DFT results

zinc-blende AlAs (F-43m), Be on Al's site next to Si on Al's site, charge 0
functional: r2SCAN
remark: such values missed their lab check, which had only other elements; one k-point can split like atoms by about 0.3 eV
Al 2p binding-energy shift from the defect-free crystal in the initial-state approximation (average of 4 atoms 3.4 Å from the defect center): 0.01 eV
Al 2p binding-energy shift from the defect-free crystal in the initial-state approximation (average of 2 atoms 5.2 Å from the defect center): -0.14 eV
defect-induced change in the 2p binding energy of one aluminum atom 5.9 Å from the center of the defect (initial-state model, relative to the perfect crystal): -0.12 eV
defect-induced change in the 2p binding energy of one aluminum atom 6.0 Å from the center of the defect (initial-state model, relative to the perfect crystal): 0.16 eV

HfB2 (P6/mmm), vacancy-mediated migration of Ca, substitutional on the Hf site, paired with V_Hf
functional: optB86b-vdW on r2SCAN geometries
remark: not checked against measurements; may not be converged with the cell's size
E_b(solute–vacancy), with E_b > 0 for attraction: -0.36 eV